Calculated properties

At the r2SCAN level, hcp Ru (11-21)[1-100] symmetric tilt grain boundary containing Sc (one solute atom per 0.84 nm²) (remark: not checked against measurements; the host has moments that may be an artifact) shows a ΔE_seg,FS from substitutional bulk Ru, solute in as-cleaved position, negative if bound of -1.67 eV.